Compound & Space group & Functional & Result \\
\hline
SiHIF2 & P-1 & r2SCAN+D4 & density 3.03 g/cm³ \\
LiSbO3 & R-3 & r²SCAN & density 5.19 g/cm³; energy above competing phases 30 meV/atom; cohesive energy 4.35 eV/atom \\